{"formula": "Ir", "sg": "Fm-3m", "case": "Al-Al pair (Al on Ir's site), 108-site supercell, 2.82 Å apart, on lattice sites 2.72 Å apart, sharing 4 host neighbours", "xc": "r²SCAN", "V_rel(pair) − ΣV_rel(isolated defects) [Å^3]": 0.2, "largest displacement among the host lattice atoms [angstrom]": 0.03, "Al Bader charge [e]": 2.21, "shortest Al-Ir interatomic distance [angstrom]": 2.68, "off-center displacement of Al [angstrom]": 0.05}
{"formula": "Sn(SH)⁺(g) → Sn(g) + SH⁺(g)", "xc": "ωB97M-V//ωB97X-D3(BJ)", "remark": "not checked against measurements; an atom's spin-orbit lowering may be too small", "ΔE_diss(0 K) [eV]": 6.35}
{"formula": "P at the Σ5 (210)[001] symmetric tilt grain boundary in fcc Rh", "case": "interstitial, 3.1 solute atoms per nm²", "xc": "PBEsol + Landauer transport", "remark": "the same calculation in r2SCAN missed its lab check on pure metals' clean boundaries; may not be converged", "increase in resistance-area product over the clean boundary [fΩ m²]": 0.070, "AR [fΩ m²]": 0.387, "mean electron reflectivity [%]": 47.6, "Landauer conductance per unit area [×10¹⁵ S/m²]": 1.228}
{"formula": "cobalt disilicide", "sg": "Fm-3m", "case": "Mo-on-Si substitution", "xc": "RPBE on r²SCAN geometries", "remark": "not checked against measurements", "heat of solution of molybdenum (references: bulk Mo and bulk Si) [eV]": 0.61}
{"formula": "gas-phase reaction Ni(Me-amd)2 → Ni(Me-amd) + Me-amd", "case": "Me-amd: N,N'-dimethylacetamidinato", "xc": "CCSD(T)//PBE0-D3(BJ)", "remark": "not checked against measurements; the program warned about an electronic state", "bond-breaking enthalpy at 298 K [kJ mol⁻¹]": 407.0}
{"formula": "gaseous TaO(NH2)3⁻", "case": "doublet, anion of: triamidooxotantalum", "xc": "ωB97X-D3(BJ)", "remark": "the ion is at best metastable", "maximum bond angle θ(N-Ta-O) [°]": 116}
{"formula": "the second transition state in the aqueous cleavage of the Si-C bond of Si(CH2SiH3)2(OH)-CH2SiH3 (a cluster model of SiC or SiCO) by OH⁻", "case": "3 further explicit waters, etchant at 1 mol/L, associative path; at this point: Si-C breaks and H transfer", "xc": "ωB97M-V/SMD//B3LYP-D4", "Wiberg bond index of the Si–C bond to the leaving group": 0.22, "IAO charge on the central Si atom [e]": 1.64, "partial charge on the leaving carbon from intrinsic atomic orbital analysis [e]": -1.20}
{"formula": "gas-phase dissociative ionization e⁻ + InCl2(Me-amd) → InCl2⁺ + Me-amd + 2 e⁻", "case": "Me-amd: N,N'-dimethylacetamidinato", "xc": "PBE0-D3(BJ)//ωB97X-D3(BJ)", "remark": "not checked against measurements", "0 K thermochemical limit for the reaction [eV]": 11.49}
{"formula": "amorphous indium gallium zinc oxide with an atomic ratio of In:Ga:Zn = 4:1:1", "case": "O atom (bonded to 4 In; 3.44 Å from the defect) at an O vacancy holding one H (charge -1; as H on metal; the missing O was bonded to 1 In and 2 Ga; nearest metals Zn at 1.7 Å, In at 1.8 Å, In at 2.3 Å, In at 2.4 Å and Ga at 3.5 Å)", "xc": "LAK on r²SCAN geometries", "remark": "such values missed their lab check; a learned potential made the glass; metals trap two of the electrons, and in HSE06 such forms are almost never as stable as charge +1", "C_Q(¹⁷O) [MHz]": 0.68}
{"formula": "V_O–N complex near the a-HfO2/a-InGa3Zn2O8 interface", "case": "in the amorphous HfO2, 1.0 Å away from interface 1", "xc": "r²SCAN", "remark": "one site in one model; a metastable level in HSE06; the same calculation in HSE06 missed its lab check", "Fermi level above the amorphous InGa3Zn2O8 VBM at which charge states 0 and -1 have equal formation energy [eV]": 1.28}
{"formula": "Si4O5N2/Si(001) interface", "case": "Si atom (bonded to 3 Si at 2.35 to 2.45 Å; 2.4 Å from the defect's centre; 3.3 Å into the Si from the interface) at a Si vacancy (charge -1; spin moment 1 μB; 1.8 Å into the Si from the interface) in a stack", "xc": "PBEsol ΔSCF on HSE06 geometries", "remark": "atoms' shifts narrowly missed their lab check; one small model of the interface; the frozen core made Si's shifts 12% too large in test molecules", "initial-state Si 2p binding energy shift relative to the same atom in the defect-free structure [eV]": -0.84, "screening part of the defect-induced Si 2p core-level shift (same atom, with vs. without the defect) [eV]": -0.29}
{"formula": "beta-Si3N4", "sg": "P63/m", "case": "interstitial Pt, net spin 0 μB at charge +2 and 1 μB at charge +1", "xc": "HSE06", "remark": "the spin is unsure; a lower electronic state was found; such energies were too low in their lab check", "vertical PL energy, conduction band electron captured by the defect at q = +2 [eV]": 3.78, "vertical valence-band-to-defect transition energy, initial charge +2 [eV]": 1.99}
{"formula": "HCOO(ads) on W(110)", "case": "supercell area of 1.14 nm²", "xc": "rev-vdW-DF2", "φ (coverage 0.9 nm⁻²) [eV]": 4.92, "average Bader charge per adsorbate at a coverage of 0.9 nm⁻² [e]": -1.55, "φ (coverage 7.0 nm⁻²) [eV]": 3.16, "average Bader charge per adsorbate at a coverage of 7.0 nm⁻² [e]": -0.69, "φ (coverage 7.9 nm⁻²) [eV]": 4.49, "average Bader charge per adsorbate at a coverage of 7.9 nm⁻² [e]": -0.65}
{"formula": "the reaction NCHO* → NCO* + H* on Cu(111)", "xc": "r²SCAN+rVV10//rev-vdW-DF2", "remark": "not checked against measurements", "surface reaction energy ΔE, each adsorbate in its own cell [eV]": -0.52}
{"formula": "interstitial O in a stack of orthorhombic Hf0.5Zr0.5O2 between W(001) electrodes with 6.0 more O per nm²", "case": "defect density = 7.5×10¹³ cm⁻², located in the electrode's outer plane at interface 2", "xc": "r²SCAN", "remark": "one site in one model", "shortest bond distance from the O atom, to a neighboring W [angstrom]": 1.95, "oxygen Bader charge [e]": -1.25}
{"formula": "α-gallium mononitride", "case": "Co diffusing interstitially, path: the lowest for long-range travel within one plane, charge +2", "xc": "PBEsol", "remark": "not checked against measurements", "migration energy ΔEm [eV]": 1.00, "activation volume for migration (positive when the barrier increases with pressure) [Å^3]": 3.7}